Computed values

[HSE06 hybrid DFT] BN [F-43m], vacancy of B next to interstitial H, charge +1, spin 3/2, about C3v symmetry, nucleus: N with 4 B at 1.57 Å, 2.41 Å from the atom with the most spin, mean of 3 alike (remark: a state with opposed spins is lower; not HSE06's ground state): a_iso(¹⁴N) = 2.62 MHz, nitrogen-14 anisotropic hyperfine parameter (A∥ − a)/2 = 1.32 MHz, e²Qq/h (¹⁴N) = 0.48 MHz, η_EFG = 0.12, spin density integrated over the atom's Voronoi cell = 0.060 electrons, local s-channel spin population (PAW-sphere projection) = 0.004 electrons
[DD-PBE0 on HSE06 geometries] α-GaN, rhodium incorporated on the gallium sublattice, charge +1, spin 1/2, about C1 symmetry, nucleus: N with 3 Ga at 1.94 to 1.98 Å and 1 Rh at 2.00 Å, 2.0 Å from the atom with the most spin: a_iso(¹⁴N) = 22.2 MHz, nitrogen-14 anisotropic hyperfine parameter (A∥ − a)/2 = 8.78 MHz, e²Qq/h (¹⁴N) = 0.99 MHz, spin density integrated over the atom's Voronoi cell = 0.164 electrons
[r²SCAN on HSE06 geometries] wurtzite AlN, scandium incorporated on the aluminum sublattice next to magnesium incorporated on the aluminum sublattice, charge 0, spin 1/2, about Cs symmetry, nucleus: N with 4 Al at 1.89 Å, 2.9 Å from the atom with the most spin, mean of 2 alike (remark: in a test radical the isotropic part was over 25% off the all-electron value): a_iso(¹⁴N) = 3.67 MHz, nitrogen-14 anisotropic hyperfine parameter (A∥ − a)/2 = 3.22 MHz